Calculated properties

## non-crystalline Al2O3 with 7.2 surface OH groups per square nanometer, reaction SiMe2(nBu)(NMe2) → SiMe2(nBu)* + NMe2* (SiMe2(nBu)(NMe2) = butyl(dimethylamino)dimethylsilane), A = 2.22 nm², P = 10 Pa
transition-state theory on HSE06-D3(BJ)//r2SCAN+rVV10 results
remark: r2SCAN+rVV10 missed its lab check on sticking probabilities; one patch of a glass that a learned potential made; the slab has a lower form; with estimated vibrations
log k (base 10, k in s⁻¹) for the surface reaction from the adsorbed state at 250 °C: -3.6

## the gas-phase ligand exchange Ga(C2H5)3 + Si2H6 → GaH(C2H5)2 + CH3CH2SiH2SiH3
r2SCAN-D4//ωB97X-D3(BJ) results
remark: not checked against measurements
enthalpy of the singlet transition state relative to the separated reactants at 298 K: 88.1 kJ/mol

## adsorbed C2H5 on the (110) surface of tungsten, lateral cell area: 1.14 nm²
RPBE//rev-vdW-DF2 results
mean energy of formation per adsorbate from CH4(g) and H2(g) at 0.9 per nm²: 1.29 eV
mean energy of formation per adsorbate from CH4(g) and H2(g) at 2.6 per nm²: 1.37 eV
mean energy of formation per adsorbate from CH4(g) and H2(g) at 3.5 per nm²: 1.43 eV
mean energy of formation per adsorbate from CH4(g) and H2(g) at 5.3 per nm²: 1.55 eV
mean energy of formation per adsorbate from CH4(g) and H2(g) at 6.1 per nm²: 1.78 eV
mean energy of formation per adsorbate from CH4(g) and H2(g) at 7.9 per nm²: 2.14 eV

## 180° domain wall on the (21-30) plane in wurtzite Ga0.935Sc0.065N, IDB* with kinks 2.5 u.c. apart, migration step = shift of the existing kinks, one random sample, N = 216 sites
r2SCAN on r2SCAN+rVV10 geometries results
remark: not checked against measurements
domain wall energy density: 319 mJ/m²